Calculated properties

MACE-MPA-0 (machine-learned potential) predicts that Co<sub>2</sub>Al<sub>2</sub>Si in P-3m1, no. 164 (-2% uniaxial strain along [0001]) has a cell volume per atom of 12.8 A^3/atom.

MACE-MPA-0 (machine-learned potential) gives NiRh<sub>4</sub>Al<sub>5</sub> in P4/m, no. 83 (remark: doubtful: the cell is unstable against strain in DFT) a compression modulus of 194 GPa.

r2SCAN+D4 gives AgBSSe in I2<sub>1</sub>2<sub>1</sub>2<sub>1</sub>, no. 24 a calculated band gap E<sub>g</sub> of 2.11 eV.

r²SCAN gives Zr<sub>2</sub>MgAl in Cmmm, no. 65 (on the lattice of Zr2ZnAl) a resistivity ρ at 300 K of 30.7 μΩ·cm.

GGA-PBEsol predicts that Pb<sub>3</sub>ZnSTe<sub>3</sub> in Amm2, no. 38 has a ΔH<sub>f</sub> of -0.35 eV/atom.

r2SCAN+rVV10 predicts that SrCaMn<sub>4</sub>Ge<sub>4</sub> in Cmmm, no. 65 has a cell volume per atom of 19.9 A^3/atom.

GW (G0W0 from HSE06) gives CuGeF6 in P-1 (-1.5% biaxial strain in the (001) plane, other dimensions held) a calculated band gap E<sub>g</sub> of 8.59 eV.

GFN1-xTB (tight binding) gives SnGe in P-6m2, no. 187 a cell volume per atom of 28.3 A^3/atom.

HSE gives CaLaAuZn in F-43m, no. 216 a c<sub>44</sub> of 25.35 GPa, a ν<sub>H</sub> of 0.302, a longitudinal sound speed in the polycrystalline material of 3.427 km s⁻¹, a polycrystalline transverse sound velocity of 1.825 km s⁻¹ and a θ<sub>D</sub>^el of 205.7 K.

r²SCAN gives Zn<sub>2</sub>SnSe<sub>4</sub> in I-4, no. 82 a ΔH<sub>f</sub> of -0.65 eV/atom.

HSE predicts that Cu5InTe in P4/mmm (on the lattice of Ni5InTe) has a calculated band gap E<sub>g</sub> of 0.00 eV.

vdW-DF3-opt2 predicts that NbPt<sub>2</sub>S<sub>3</sub>Se<sub>3</sub> in Cm, no. 8 has an electronic DOS in a window of about ±0.2 eV centered on the Fermi energy of 0.355 states/eV per atom.